Computed values

Compound, Symmetry, System, Theory, Remark, Result
amorphous InGaZnO_x (In/Ga/Zn molar ratio 4/1/1), -, "O atom (bonded to 3 In and 1 Ga; 3.18 Å from the defect) at interstitial H (charge -1; as H on metal; nearest metals In at 1.9 Å, In at 2.1 Å, In at 2.9 Å, In at 3.0 Å and Zn at 3.4 Å)", LAK on r2SCAN geometries, such values missed their lab check; a learned potential made the glass; usually not the lowest form at this charge, ¹⁷O quadrupole coupling C_Q (eQV_zz/h) 1.60 MHz
clean Ru(0001), -, "C atom (in C9H9O3Ru; bonded to O and Ru; one of 3 alike) of the adsorbed product of the step Ru(dmbd)(CO)3 → C9H9O3Ru* + H* (Ru(dmbd)(CO)3 dissociates at a C-H bond of one of the diene's methyls; dmbd = 2,3-dimethylbutadiene), areal coverage of 0.99 per square nanometer", r2SCAN ΔSCF on r2SCAN+rVV10 geometries, "its lab check passed, but had no case like this; the product may have lower forms; a charge-transfer final state, so the main line may lie higher", "C 1s binding energy (referenced to the Fermi level, calibrated to one measured line) 286.75 eV"
MnP-type NiSi(010) / 4 atomic planes of rock-salt TiN(001) / MnP-type NiSi(010) junction, -, "written from the bottom layer up, lattice-matched with 5:16:5 surface cells, strains up to 3%, close-packed rows misoriented by 3° at the lower interface and 3° at the upper", r2SCAN, an idealized interface; a lower structure may exist, net areal charge density σ_Bader of the lower NiSi 0.1 e/nm²; total Bader net charge of the TiN divided by cross-sectional area 0.3 e/nm²; net Bader charge per unit area of the upper NiSi -0.4 e/nm²
amorphous In-Ga-Zn oxide (In:Ga:Zn = 3:1:2), -, "O atom (bonded to 2 In and 1 Ga at 1.90 to 2.20 Å), defect-free, quenched sample 2", r2SCAN with semicore states, such values missed their lab check; a learned potential made the glass, ¹⁷O quadrupole coupling C_Q (eQV_zz/h) 5.11 MHz
HfO2 on InP(001) with In termination, -, model's 9 O atoms bonded to two Hf and one In in the amorphous HfO2 in a stack, PBEsol on HSE06 geometries, atoms' shifts narrowly missed their lab check; one small model of the interface, average initial-state O 1s core-level shift relative to the mean binding energy inside the amorphous HfO2 0.13 eV; lowest initial-state contribution to the oxygen 1s chemical shift from the mean peak position inside the amorphous HfO2 -0.14 eV; highest initial-state O 1s binding energy shift with respect to the average inside the a-HfO2 0.35 eV
SiH4 adsorbed on GaN(0001) with NH2 on 3/4 of the top Ga atoms and NH3 on the remaining 1/4, -, "molecular adsorption, coverage 0.95 nm⁻²", ωB97M-V//r2SCAN+rVV10, not checked against measurements; the slab has an unscreened polarization field, adsorption energy (negative if bound) -0.25 eV
"Si(111), with one Cl on each top Si atom, after adsorbing 3.5 Cl per nm²", -, "reaction HCl(g) → Cl(surface) + 1/2 H2(g), 1.15 nm² cell", rev-vdW-DF2//r2SCAN+rVV10, "r2SCAN+rVV10 missed its lab check on metals; a rebuilt layer, which a real surface needn't reach", mean energy of reaction for building up this coverage from zero 0.08 eV
gas-phase dissociation ZrPhCl3 → ZrPhCl2 + Cl, -, -, ωB97M-V//ωB97X-D3(BJ), not checked against measurements, energy required to break the bond at T = 0 K 5.07 eV
underdense amorphous InGaZnO4 of density 5.24 g/cm³, -, "Ga atom (neighbours O at 1.84, 1.86 and 1.96 Å; H at 1.58 Å; nearest metal In at 2.80 Å; 1.58 Å from the defect) at an O vacancy holding two H (charge 0; as two H on metals; the missing O was bonded to 2 In and 1 Ga; nearest metals Ga at 1.8 Å, In at 2.3 Å, In at 2.4 Å, Ga at 3.2 Å and Ga at 3.4 Å)", LAK on r2SCAN geometries, such values missed their lab check; a learned potential made the glass, C_Q(⁷¹Ga) 24.6 MHz; η_Q 0.11
Al2Ti, Cmmm, "vacancies created by randomly removing Al atoms, Al-site fraction 9%, overall site fraction 6.2/100, no phonons, direction-averaged", PBEsol + Kubo-Greenwood, not checked against measurements, ρ_res 96.6 μΩ·cm; concentration-normalised residual resistivity of the defects 15 μΩ cm per % of sites
polar orthorhombic (Pca21) HfO2, -, "clamped to the polar phase's (001) plane at -3% biaxial strain, in its own lowest orientation", LDA, not checked against measurements, minimum pseudocubic lattice parameter 4.828 Å; intermediate pseudocubic lattice constant 5.027 Å; largest pseudocubic lattice parameter 5.237 Å
gaseous CoClBr2, -, name: dibromochlorocobalt, B2GP-PLYP-D3(BJ)//ωB97X-D3(BJ), "not checked against measurements; not a one-electron transition, so may not be a spectrum's first strong band", vertical electron affinity (VEA) 4.13 eV; vertical detachment energy (VDE) of the anion 4.89 eV